Computed values

Compound & Symmetry & Case & Functional & Result \\
\hline
MgPt$_{2}$Al & I4/mmm & - & r2SCAN+SOC & average DOS within approximately ±0.2 eV of the Fermi level 0.231 states/eV per atom; ⟨v$_{F}$⟩ 9.830 10⁵ m/s \\
Rh2NiSb & I4/mmm & - & DFT-HSE06 & average DOS within approximately ±0.2 eV of the Fermi level 0.251 states/eV per atom; spin polarization near the Fermi level -9.54 %; maximum spin magnetic moment on a single atom 1.167 μ_B \\
WTiSi & Pmmn & same cell size and shape as WMoSi & mBEEF & average DOS within approximately ±0.2 eV of the Fermi level 0.535 states/eV per atom \\
TaNbAsP & Pmm2 & -1% biaxial strain in the (001) plane & r2SCAN-L & average DOS within approximately ±0.2 eV of the Fermi level 0.121 states/eV per atom; strain energy per atom 3.907 meV/atom; average in-plane normal stress (+ tensile, − compressive) -3.579 GPa \\